With DFT-HSE06, we obtain for Te substituting for Se (site 2 of 2) in Hg4SSe3 in Pmn21 (1 in 12) (remark: doubtful: the k-mesh, or the interpolation on it, may be too coarse) a calculated widest band gap in the vicinity of the Fermi level of 0.270 eV. Calculations on the (100) surface of orthorhombic CdMg2Se2Te in #36 (slab thickness = 13.0 Å) with DFT-r2SCAN yield an E_vac − E_CBM of 3.38 eV.